{"formula": "silver indium telluride", "sg": "I-42d", "case": "electrons", "xc": "r2SCAN + spin-orbit coupling", "remark": "The undoped crystal's own electrons and holes change the coefficient by 10 μV/K or more up to 10¹⁸ per cm³ at 900 K, and the second set's often at heavier doping and lower temperature too. Those values hang on the gap, and on giving electrons and holes the same relaxation time. r2SCAN usually makes a gap too narrow. HSE06 gives these bands a gap of 0.79 eV", "thermopower at 900 K for a doping level of 1e+18 cm⁻³ [μV K⁻¹]": -213, "thermopower at 900 K for a doping level of 1e+19 cm⁻³ [μV K⁻¹]": -149, "thermopower at 900 K for a doping level of 1e+20 cm⁻³ [μV K⁻¹]": -88}
{"formula": "tetragonal barium tungstate", "case": "holes", "xc": "r2SCAN + spin-orbit coupling", "remark": "The holes are so heavy that they may hop rather than move in bands, which the calculation assumes", "thermopower at 900 K for a doping level of 1e+18 cm⁻³ [μV K⁻¹]": 869, "thermopower at 900 K for a doping level of 1e+19 cm⁻³ [μV K⁻¹]": 671, "thermopower at 900 K for a doping level of 1e+20 cm⁻³ [μV K⁻¹]": 472, "thermopower at 900 K for a doping level of 1e+21 cm⁻³ [μV K⁻¹]": 274}
{"formula": "Ba2Sr(PO4)2", "sg": "R-3m", "case": "electrons", "xc": "r2SCAN + spin-orbit coupling", "thermopower at 900 K for a doping level of 1e+18 cm⁻³ [μV K⁻¹]": -756, "thermopower at 900 K for a doping level of 1e+19 cm⁻³ [μV K⁻¹]": -558, "thermopower at 900 K for a doping level of 1e+20 cm⁻³ [μV K⁻¹]": -361, "thermopower at 900 K for a doping level of 1e+21 cm⁻³ [μV K⁻¹]": -176}
{"formula": "Ba4VN4", "sg": "P-1", "case": "electrons", "xc": "r2SCAN + spin-orbit coupling", "remark": "The undoped crystal's own electrons and holes change the coefficient by 10 μV/K or more up to 10¹⁹ per cm³ at 300 K, up to 10²⁰ at 600 K and up to 10²¹ at 900 K, and the second set's often at heavier doping and lower temperature too. Those values hang on the gap, and on giving electrons and holes the same relaxation time. r2SCAN usually makes a gap too narrow. HSE06 gives these bands a gap of 0.36 eV", "thermopower at 900 K for a doping level of 1e+18 cm⁻³ [μV K⁻¹]": -9, "thermopower at 900 K for a doping level of 1e+19 cm⁻³ [μV K⁻¹]": -15, "thermopower at 900 K for a doping level of 1e+20 cm⁻³ [μV K⁻¹]": -68, "thermopower at 900 K for a doping level of 1e+21 cm⁻³ [μV K⁻¹]": -117}
{"formula": "CaBe2P2", "sg": "P-3m1", "case": "holes", "xc": "r2SCAN + spin-orbit coupling", "remark": "The undoped crystal's own electrons and holes change the coefficient by 10 μV/K or more up to 10¹⁸ per cm³ at 900 K, and the second set's often at heavier doping and lower temperature too. Those values hang on the gap, and on giving electrons and holes the same relaxation time. r2SCAN usually makes a gap too narrow. HSE06 gives these bands a gap of 1.36 eV", "thermopower at 900 K for a doping level of 1e+18 cm⁻³ [μV K⁻¹]": 480, "thermopower at 900 K for a doping level of 1e+19 cm⁻³ [μV K⁻¹]": 395, "thermopower at 900 K for a doping level of 1e+20 cm⁻³ [μV K⁻¹]": 209, "thermopower at 900 K for a doping level of 1e+21 cm⁻³ [μV K⁻¹]": 79}
{"formula": "Rh2O3(II)-type indium oxide", "case": "holes", "xc": "HSE06 + spin-orbit coupling", "thermopower at 900 K for a doping level of 1e+18 cm⁻³ [μV K⁻¹]": 924, "thermopower at 900 K for a doping level of 1e+19 cm⁻³ [μV K⁻¹]": 725, "thermopower at 900 K for a doping level of 1e+20 cm⁻³ [μV K⁻¹]": 527, "thermopower at 900 K for a doping level of 1e+21 cm⁻³ [μV K⁻¹]": 329}
{"formula": "ordered Hg0.5Zn0.5Te", "sg": "Pmn2_1", "case": "holes", "xc": "r2SCAN + spin-orbit coupling", "remark": "The undoped crystal's own electrons and holes change the coefficient by 10 μV/K or more up to 10¹⁸ per cm³ at 600 K and up to 10¹⁹ at 900 K, and the second set's often at heavier doping and lower temperature too. Those values, of which some even have their sign reversed, hang on the gap, and on giving electrons and holes the same relaxation time. r2SCAN usually makes a gap too narrow. HSE06 gives these bands a gap of 0.69 eV", "thermopower at 900 K for a doping level of 1e+18 cm⁻³ [μV K⁻¹]": -85, "thermopower at 900 K for a doping level of 1e+19 cm⁻³ [μV K⁻¹]": 305, "thermopower at 900 K for a doping level of 1e+20 cm⁻³ [μV K⁻¹]": 213, "thermopower at 900 K for a doping level of 1e+21 cm⁻³ [μV K⁻¹]": 71}
{"formula": "strontium hafnate", "sg": "Pnma", "case": "holes", "xc": "HSE06 + spin-orbit coupling", "thermopower at 900 K for a doping level of 1e+18 cm⁻³ [μV K⁻¹]": 900, "thermopower at 900 K for a doping level of 1e+19 cm⁻³ [μV K⁻¹]": 702, "thermopower at 900 K for a doping level of 1e+20 cm⁻³ [μV K⁻¹]": 504, "thermopower at 900 K for a doping level of 1e+21 cm⁻³ [μV K⁻¹]": 306}